First-principles data

When Co_Cu at the (111) intrinsic stacking fault in Cu (Fm-3m) is calculated with r2SCAN meta-GGA, the cobalt Bader net charge at the nearest site to the fault plane is 0.19 e, the shortest interatomic distance from Co at the site adjacent to the fault plane (closest site) is 2.518 Å, the Bader charge of Co far from the fault is 0.19 e, the shortest interatomic distance to Co at a site far from the fault is 2.53 Å and the relaxation volume far from the fault is 0.5 Å^3. When the reaction Si-Si + H2O → Si-OH + H-Si of one molecule with one Si-Si bond in amorphous hydrogenated silicon with 10 at.% hydrogen content (simulated as H₁₂Si₁₀₈) (for a typical Si–Si bond of 2.37 Å, with 4 Si neighbors on the attacked atom and 4 on the leaving atom, whose other bonds make angles of 90°, 96° and 116° with this bond) is calculated with r2SCAN+rVV10 (remark: a learned potential made the glass), the calculated HOMO–LUMO gap at Γ of the initial molecule-free cell is 1.25 eV, the calculated HOMO–LUMO gap of the reactant-complex cell at Γ is 1.24 eV and the calculated Eg (supercell, Γ, product state) is 1.26 eV. When an O vacancy (charge +1; the missing O was bonded to 2 Ga and 1 Zn; nearest metals Ga at 1.6 Å, Ga at 2.0 Å, Zn at 2.3 Å, Zn at 3.5 Å and Ga at 3.6 Å) in amorphous multicomponent oxide with In, Ga and Zn cations in a mole ratio of 1:1:2 is calculated with LAK on r2SCAN geometries (remark: not checked against measurements; a learned potential made the glass; this form is never the stable one in HSE06), the second-moment width √M2 of the full In, Ga and H ESR hyperfine envelope is 73.9 mT, the rms width of the whole ESR spectrum from In, Ga and H hyperfine coupling with the dominant nucleus omitted is 7.6 mT and the effective fraction of the ~160-atom cell over which the spin is delocalised (participation ratio) is 0.047. When Ta((CH3)3CN)(NH3) adsorbed on N-terminated ε-TaN(10-11) is calculated with rev-vdW-DF2, the length of the C–N bond in the adsorbed state is 1.47 Å. When layered h-AlN (constrained flat) with 16.7% B on the cation sublattice and the dopants successively filling adjacent c-planes (Al₄₀B₈N₄₈ periodic cell, no epitaxial constraint, relaxed lattice) is calculated with DFT-LDA (remark: not checked against measurements), the relative energy (wurtzite phase = 0) is 336.9 meV per formula unit. When Ru_1 on Mo(100) is calculated with r2SCAN+rVV10 (remark: this method missed its lab check on barriers; the slab's magnetism may be an artefact), the Ea for hopping along the second-fastest diffusion direction is 1.320 eV and the barrier for replacement of a surface-layer atom by the adatom (exchange process) is 1.155 eV. We ran DFT-LDA on Al-doped rutile TiO₂ with 2 Al replacing Ti and 1 O vacancy per 16 formula units (lowest-energy config. found, (100) film, ε_biaxial = -2%, SG Cm) (remark: not checked against measurements; the rutile cell can't hold a distortion that may lower it) and found that its calculated VBM–CBM gap is 2.0 eV. When the Hᵢ–W(Hf) pair in monoclinic HfO₂ (P2₁/c) (minimum-energy configuration at every charge state) is calculated with HSE06 hybrid DFT (remark: the supercell may bias an open shell's anisotropy; not checked against measurements), the minimum principal component of the elastic dipole tensor for q = 0 (positive = expansive) is -6.1 eV, the middle principal value of the elastic dipole tensor Pij at q = 0 (positive = expands the crystal) is -2.7 eV and the elastic dipole tensor, max. principal value (q = 0, > 0 for expansion) is -0.4 eV. We ran r2SCAN meta-GGA on bcc molybdenum with its (211) face coated by a thin layer of melt-quenched TaN (areal atomic density of layer 44 nm⁻², 2 samples averaged, 146 Å² periodic surface cell) (remark: not checked against measurements; a learned potential made the layer) and found that its k∥-conserving fraction of electron reflection is 0.26 and its interband reflection probability of electrons is 0.45. When the ligand transfer O* + Hhfac → O-H* + hfac*, which hands hfac to a top Ti atom (originally bonded to 5 O) on bare TiO₂ anatase (101) (cell area 1.55 nm²) is calculated with r2SCAN+rVV10 (remark: not checked against measurements), the adsorption energy of the reactant in the initial state, negative when bound is -1.12 eV, the reaction energy with the separated reactants as the zero of energy is -1.26 eV and the reaction energy (from the separated reactants to the product, in the surface's lowest form found) is -1.53 eV. We ran transition-state theory on r2SCAN+rVV10 on MoO2Br2 adsorbed on bare Pt(111) surface (1.07 nm² surface unit cell, gas-phase pressure of 10 Pa) (remark: its electronic state is in doubt; the adsorbed molecule has a nearly broken bond) and found that its log10(equilibrium coverage) of the molecularly adsorbed species at 250 °C, as a fraction of sites and with reactions neglected is 0.0. When the reaction O-H* + HfCp2Cl2 → O-Hf(C5H5)2Cl* + HCl (HfCp2Cl2 = dichlorobis(cyclopentadienyl)hafnium) on Cu₂O(100) with 5.6 bridging OH/nm² (model of native copper oxide) (1.43 nm² surface unit cell, gas-phase pressure of 10 Pa) is calculated with transition-state theory on r2SCAN+rVV10 (remark: this method missed its lab check on sticking probabilities), the log10 of the site-normalised net rate (s⁻¹) at 150 °C, parallel reactions not considered is 4.1, the log10 of the site-normalised net rate (s⁻¹) at 250 °C, parallel reactions not considered is 4.0, the log10 of the site-normalised net rate (s⁻¹) at 350 °C, parallel reactions not considered is 3.6 and the log10 of the site-normalised net rate (s⁻¹) at 450 °C, parallel reactions not considered is 3.0. When the first transition state in the aqueous cleavage of the Ge-Ge bond of Ge(GeH3)3-GeH3 (a cluster model of germanium) by OH⁻ (3 further explicit waters, etchant at 1 mol/L, direct path with no adduct; at this point: Ge-O forms, Ge-Ge breaks and H transfer) is calculated with B3LYP-D4/C-PCM, the Ge-Ge bond distance (bond to the leaving group) is 2.762 Å, the unsigned wavenumber of the imaginary mode is 62 cm^-1, the length of the partially formed Ge-O bond is 2.106 Å and the forming bond–leaving group bond angle is 177 degrees. When the gas-phase dissociative electron attachment e⁻ + FeH → Fe + H⁻ is calculated with B2GP-PLYP-D3(BJ)//ωB97X-D3(BJ) (remark: not checked against measurements; spin-contaminated), the thermochemical threshold at 0 K is 1.01 eV. When gaseous HfI3 (name: hafnium triiodide) is calculated with CCSD(T)//ωB97X-D3(BJ) (remark: not checked against measurements; probably a little low, as the bonds to iodine come out too short), the EA_v is 1.39 eV. We ran PBE0-D3(BJ)/SMD//B3LYP-D4 on the aqueous cleavage of the Sn-O bond of Sn(OH)3-OSn(OH)2CH3 (a cluster model of a tin-oxo resist) by F⁻ (3 additional explicit water molecules, 1 M etchant, pathway in which the metal first binds the incoming group) (remark: this method missed its lab check; the change with temperature is unreliable; the metal has fewer neighbors than in many solids, so may react far more easily than its film; the metal may hold too few waters; ωB97M-V's barriers on metals are below measured ones; forms with a further bridge, which can be much lower, were left out) and found that its log10 k (Eyring, per bond, k in s⁻¹, 80 °C, 1 M etchant) is 7.1.